Computed values

RuSi (ruthenium monosilicide) in Pm-3m, H at a vacancy trap on the Si sublattice, H coordinated by 2 Ru and 2 Si
functional: DFT (r2SCAN)
H vibrational energy ħω (lowest of three modes, frozen host lattice): 51 meV
second-lowest of the three local vibrational mode energies of H (host atoms fixed): 144 meV
highest of the three localised-mode energies of hydrogen (frozen host): 152 meV